compound  space group  system  theory  remark  formation energy [eV]
Pt2B  Fddd  neutral Pt interstitial, 24-atom cell, B-rich  rev-vdW-DF2  doubtful: it includes the strain energy of another functional's geometry  3.20
Pt5Se8Te2  P3m1, #156  Pt_Te (q = 0) (site 1 of 2), 45-atom supercell, elemental reference states  r²SCAN+D3(BJ)  doubtful  0.93
Y2Pd2Ga3  C2/m  neutral Ga vacancy (6-fold site), 28-atom cell, from the pure elements  MS-B86bl  doubtful: it includes the strain energy of another functional's geometry  2.00
Cs3FH2  P-3m1, #164  Va_Cs (q = 0) (next to 6 H), 24-atom supercell, elemental reference states  r²SCAN  -  3.21